Calculated properties

* krypton dichloride (#72): r2SCAN+D3 total magnetic moment per atom 0.00 Bohr magnetons per atom
* Li2CO3 (Cmc21): r²SCAN total magnetic moment per atom 0.00 Bohr magnetons per atom
* Ti2Tc (#139): GGA-PBEsol total magnetic moment per atom 0.00 Bohr magnetons per atom
* Li2Mg2O3 (#166): HSE06 total magnetic moment per atom 0.00 Bohr magnetons per atom